* MnCo2Al [Fm-3m]: DFT-LDA μ_orb of the most magnetic element 0.026 Bohr magnetons